DFT results

compound; symmetry; functional; mean atomic volume [A^3/atom]
Co4Al3Si; Im-3m, #229; PET-OMat-S (machine-learned potential); 11